DFT results

DFT (LDA) predicts that the (110) surface of Ti2NbSn in Cmcm (10.4 Å film) has an electronic DOS in a window of about ±0.2 eV centered on the Fermi energy of 1.061 states/eV per atom. optB86b-vdW gives a neutral sulfur vacancy (next to 3 Ta) in TaSn₃S₂Se₆ in No. 156 (periodic cell with 36 atoms) an electronic DOS in a window of about ±0.4 eV centered on the Fermi energy of 0.218 states/eV per atom.